Calculated properties

V-Cr-Ir compound V4Cr3Ir (#123); HSE06; DOS within ~0.4 eV of EF 0.434 states/eV per atom
Zr-Ru-Fe compound Zr5RuFe4 (#123), (110)-oriented surface, 6.7 Å film; PBEsol; ⟨dNN⟩ 2.654 Å; distance between the top and bottom atomic planes of the slab 4.619 Å; smallest interatomic separation 2.557 Å
YNi2Al3 (P6/mmm); HISS; DOS within ~0.4 eV of EF 0.330 states/eV per atom
Ba2TaS2Se2 (I4/mmm), (100) surface, 7.2 Å film; HSEsol; theoretical energy band gap 0.00 eV
Hf-Fe-Pt compound Hf3FePt12 (#123), Hf-site Ta (site 1 of 2), 1 in 6; PBEsol; DOS within ~0.4 eV of EF 0.484 states/eV per atom; electron spin polarization in an energy window around EF -39.39 %; total spin magnetic moment of the cell 9.662 μ_B; maximum site-projected spin moment 3.471 μ_B
Cd7S6Se (P1), In substituting for Cd (site 4 of 7), 1 in 14; HSE06 (remark: doubtful: it includes the strain energy of another functional's geometry); substitution energy E_sub 1.10 eV
Nb-Ru-Ni-Al compound NbRu3Ni2Al4 (#38); r2SCAN; volume per atom 13.3 Å^3/atom
magnesium lead tin selenide (MgPb3Sn2Se6) (#156), neutral Se-site vacancy (site 5 of 6), 36-atom cell, from the pure elements; PBEsol; ΔEf 2.10 eV
zirconium palladium antimonide (Zr3Pd4Sb4) (#121), neutral Zr-site vacancy (site 1 of 2), 33-atom cell; vdW-DF3-opt2; theoretical largest energy gap near the Fermi level 0.247 eV; theoretical E_LUMO − E_HOMO 0.000 eV
Hf-Ta-Nb compound HfTa2Nb2 (#166), neutral Ta on the Hf site, 35-atom cell; r2SCAN; average outward displacement of the defect's nearest neighbors -0.035 Å; maximum host-atom displacement Δr_max 0.064 Å
Ga5Al7 (C2/m), neutral Al vacancy (next to 6 Al and 6 Ga), 36-atom cell, Al-rich; r2SCAN; ΔEf 0.19 eV
tin lead titanium oxide (SnPbTi2O6) (#107); PBEsol; B0 73 GPa
AuGaSe2 (I-42m), (101) surface, 10.3 Å film; PBEsol; ionisation energy 5.81 eV
CdZn5Se4TeS (#143); Stillinger-Weber (force field); volume per atom 24.0 Å^3/atom
Ti-Cu-Ag compound Ti4Cu3Ag3 (#38); HISS (remark: not the ground state; doubtful: the cell and its end members may not have kept one structure); mixing enthalpy with respect to I4/mmm Ti2Cu3 and I4/mmm Ti2Ag3 43.91 meV atom⁻¹
PbSnSSe (#10); r²SCAN+SOC; theoretical E_LUMO − E_HOMO 0.024 eV